First-principles data

When Nb2Co7 (No. 12) is calculated with BEEF-vdW, the DOS within ~0.2 eV of E_F is 1.423 states/eV per atom, the DOS spin polarization near E_F is -52.72 % and the largest atomic spin magnetic moment is 1.052 Bohr magnetons.

When a (1 1 0)-oriented V2Mo surface (No. 139) (8.5 Å film) is calculated with mBEEF, the E_vac − E_F is 4.71 eV.

When LiBa2AlS4 (No. 11) is calculated with PBEsol, the effective mass of electrons is 0.48 m_0.

When a (0 1 0)-oriented MgCoAs surface (No. 62) (5.9 Å film) is calculated with HSE06, the E_vac − E_F is 4.41 eV.

We ran PBEsol on the (110) surface of Co2Pt3Cu (P4/mmm) (7.6 Å film) and found that its E_vac − E_F is 5.21 eV.

We ran PBEsol+DMFT on SrAgCrTe3 (No. 11) and found that its largest persistent d-electron local moment in the paramagnet is 3.494 Bohr magnetons and its maximum equal-time d-shell moment is 3.678 Bohr magnetons.

When hcp indium (No. 194) is calculated with r2SCAN, the length of lattice vector a is 3.335 Å, the unit-cell parameter c is 5.488 Å, the crystallographic density D_x is 7.213 g cm⁻³, the nearest-neighbor distance averaged over all atoms is 3.335 Å and the average distance between In and its 12 nearest neighbours is 3.344 Å. As measured, In (distorted ccp, I4/mmm) has a density of 7.31 g/cm³.

We ran HSE06 on a neutral Al interstitial in In3AlP4 (I-42m) (32-atom cell, from the pure elements) (remark: doubtful: it includes the strain energy of another functional's geometry) and found that its E_form is 3.95 eV.